| Formula | Space group | Method | Result | experiment |
|---|---|---|---|---|
| thallium(I) hydroxide | P2$_1$ | rev-vdW-DF2 | density 7.22 g/cm^3; ΔE vs. competing phases 3 meV per atom | TlOH (phase not stated): density = 7.44 g/cm³ (298 K) |
| Cr$_2$UO$_6$ | Fddd | r2SCAN+rVV10 | density 7.32 g/cm^3; ΔE vs. competing phases 44 meV per atom; cohesive energy E$_c$ 6.21 eV atom⁻¹ | Cr2UO6 (phase not stated): density = 7.31 g/cm³ (calculated from X-ray cell, powder X-ray diffraction) |